First-principles data

Q: What does LDA (VWN) give for iron vanadium arsenide (FeVAs₂) (space group Pmn2₁, orthorhombic)?
A: The N(E) within ~0.2 eV of E_F is 0.966 states/eV per atom, the spin polarisation in the vicinity of the Fermi level is 5.53 % and the largest local magnetic moment (spin contribution) is 1.570 μB.

Q: What does LDA give for FeB-type TiSi (-3.6% uniaxial deformation along [010])?
A: The N(E) within ~0.2 eV of E_F is 0.361 states/eV per atom.

Task: estimate the TPSS result for the Hf-Ti-W-Mo compound HfTiW₂Mo₂ (space group Imm2, orthorhombic) (ε_biax = +2% in the (001) plane, all other strains zero).
Answer: N(E) within ~0.2 eV of E_F 0.498 states/eV per atom

Task: estimate the r²SCAN result for PbZrNAs (space group P3m1) (at 4 GPa).
Answer: N(E) within ~0.2 eV of E_F 0.369 states/eV per atom and mean Fermi speed 7.767 10⁵ m/s